DFT results

Q: What does CCSD(T)//ωB97X-D3(BJ) give for the dissociative (e,2e) ionization of gas-phase GeCl2(PH3) to PH3⁺ and neutral GeCl2 (remark: not checked against measurements)?
A: The thermochemical threshold energy at 0 K is 10.16 eV.

Q: What does DFT-HSE06 give for O on B's site in free-standing monolayer h-BN?
A: The most stable charge with Fermi level in mid gap is 0.00 e, the highest stable charge is 1 e and the lowest stable charge is -1 e.